First-principles data

We ran PBE+D3(BJ) on Sn2S3Se in P3m1, no. 156 (shear strain of +1.5% between the [11-20] and [1-100] directions) and found that its ⟨dNN⟩ is 2.602 Å, its shortest Se–neighbor distance in the first coordination shell is 2.685 Å and its first-shell Se bond distance (max.) is 2.699 Å.